When interstitial Ni in α-Al2O3 in R-3c (neutral) is calculated with r2SCAN meta-GGA, the Ni–O distance (3rd to 4th nearest O atoms) is 2.23 Å, the Ni–O stretching force constant for the 3rd to 4th nearest O atoms is 2.4 eV/Å², the distance between Ni and its 3rd closest Al neighbor is 2.27 Å and the spring constant for stretching between nickel and the 3rd closest aluminum atom is 5.2 eV/Å².
We ran HSE06 hybrid DFT on Ni_{i} in monoclinic zirconium dioxide in P21/c, monoclinic (q = +2) and found that its shortest Ni–O distance around Ni (×2) is 1.84 Å, its Ni–O bond-stretching stiffness for each of the 2 O atoms closest to Ni is 11.2 eV/Å², its Ni–O distance (3rd to 4th nearest O atoms) is 1.86 Å, its Ni–O stretching force constant for the 3rd to 4th nearest O atoms is 12.1 eV/Å², its shortest Ni–Zr distance around Ni (×2) is 2.53 Å and its Ni–Zr bond-stretching stiffness for each of the 2 Zr atoms closest to Ni is 6.7 eV/Å².